Within r2SCAN+rVV10, copper germanium sulphide (Cmc21) (remark: doubtful) is found to have a hole mass (harmonic mean over directions) of 0.366 m_e.

an YIrZn(1 0 0) slab (Cmcm) (film 8.3 angstroms in thickness) was studied in r2SCAN meta-GGA, where its work function equals 3.37 eV.

Within DFT (PBEsol), rhenium substituting for bismuth (Re_Bi) in La2BiO2 (I4/mmm) (sublattice concentration 1/5) is found to have a density of states within about 0.4 eV of the Fermi level of 0.258 states/eV per atom, a spin polarisation near the Fermi level of -37.69 %, a net spin moment of the cell of 2.97 μB and a largest spin moment on one atom of 2.175 μB.

Cd substituting for Pd in ScPd2Cu (P4/mmm) (1 in 16) was studied in DFT (PBEsol), where its density of states within about 0.4 eV of the Fermi level equals 0.498 states/eV per atom.

Within MS-B86bl, Cl substituting for O (site 1 of 4) in Bi2Fe4O9 (Pbam) (1 in 18) (remark: not the ground state) is found to have a net spin moment of the cell of 39 μB and a largest spin moment on one atom of 4.136 μB.

A sheet of Sn3PtS8 (R-3m) (2 monolayers) was studied in DFT-LDA, where its electron affinity equals 5.16 eV.

Within r2SCAN meta-GGA, silicon substituting for indium (Si_In) in indium orthophosphate (I41/amd) (sublattice concentration 1/8) is found to have a lattice constant a of 6.616 Å, a lattice constant c of 5.990 Å, a mean distance from the doped site to its 8 nearest neighbours of 2.086 Å and a change in volume per atom of -0.714 %.

Within PBEsol+D3(BJ), a neutral interstitial boron atom (B_i) in Ba2CaMg3 (P4/mmm) (24-atom cell, μi = μi(pure element)) (remark: doubtful: it includes the strain energy of another functional's geometry) is found to have a defect formation energy of 1.62 eV.

Within HSE06 hybrid DFT, a neutral zirconium-on-iridium antisite (Zr_Ir) in CaZrIr2 (P4/mmm) (32-site supercell) is found to have a density of states within about 0.4 eV of the Fermi level of 0.353 states/eV per atom.

Within PET-OMat-S (machine-learned potential), a neutral Au vacancy in SrPd3Au2 (P6/mmm) (36-atom cell, from the pure elements) is found to have a defect formation energy of 1.28 eV.

Pb4SSe3 (P4/mmm) was studied in r2SCAN meta-GGA, where its lattice constant a equals 4.332 Å and its lattice constant c equals 12.28 Å.

Within DFT (PBEsol), Hf5TaFe4 (P4/mmm) (remark: without LO-TO splitting) is found to have a top optical phonon of 244 cm-1.

Within DFT-LDA, a neutral gallium vacancy defect (Vac_Ga) (site 1 of 3) in Ba2MgZn3Ga4 (P-4m2) (30-site supercell) is found to have a density of states within about 0.4 eV of the Fermi level of 0.513 states/eV per atom.

Y5ScP2As3Sb (Cm) was studied in DFT (PBEsol), where its bulk modulus equals 82 GPa.

Te substituting for Sb in Cs2AuSb (Cmcm) (1 in 8) was studied in MACE-MPA-0 (machine-learned potential), where its substitution energy equals -0.79 eV.

TiCoSi (P-62m) was studied in HSE06 hybrid DFT (remark: doubtful: it includes the strain energy of another functional's geometry), where its energy of formation equals -0.64 eV/atom.